At the DFT (r2SCAN) level, rhombohedral Cr1 Se6 V3 (space group No. 146) shows a number of electrons in occupied 3d states per Cr atom of 4.8, a normalized first moment of the occupied Cr 3d projected density of states about EF of -2.46 eV, a number of electrons in occupied 3d states per V atom of 3.7, a normalized first moment of the occupied V 3d projected density of states about EF of -1.83 eV, a number of electrons in occupied 4p states per Se atom of 4.6 and a normalized first moment of the occupied Se 4p projected density of states about EF of -3.25 eV.